Calculated properties

formula	system	theory	remark	A_iso(C-13) at the site of maximum spin density, q = +1 [MHz]
C on Si's site near the interface of nitrided SiO2 on 4H-SiC(11-20)	4H-SiC region, 3.7 Å from interface no. 2, 4 C in the site's first coordination shell	DFT-HSE06	one site in one model; this method missed its lab check	70.4